Simulation summary

Zr2GaAl5 [Pbam] / DFT-r2SCAN / resistivity times mean free path along worst axis: 11.4 ×10⁻¹⁶ Ω m²